Computed values

compound  space group  case  functional  remark  energy with respect to the calculation started from parallel spins [meV per V atom]
VPbO2  #166  spins up-up-down-down  LDA  doubtful  65.89
rutile VO2  #136  spins up-up-down-down  WC  -  47.67
VCoSb  #216  spins tetrahedral  HSE06  doubtful  119.1
HfV  #221  spins tetrahedral  LDA  doubtful  -36.16
VF3  #221  spins up-down-up-down  HSE06  doubtful: the cells may be in different spin or electronic states, so their differences needn't come from the stated change  -102.2
LiVBr4  #10  spins 120° spiral  rVV10  doubtful  25.64